Simulation summary

tetragonal V5Mo4Pd [P4/mmm] by r²SCAN → plasma frequency 4.63 eV, rms Fermi velocity 4.04 ×10⁵ m/s, resistivity times mean free path 10.6 ×10⁻¹⁶ Ω m², lowest plasma frequency 3.61 eV, highest plasma frequency 5.06 eV, resistivity times mean free path along best axis 8.81 ×10⁻¹⁶ Ω m²
monoclinic CaLaAgTe3 [P21/m] by r2SCAN+rVV10 shifted to the HSE06 gap → refractive index at 589 nm (at 29° from a) 3.34, refractive index at 589 nm (along b) 3.41, refractive index at 589 nm (at 16° from c) 3.51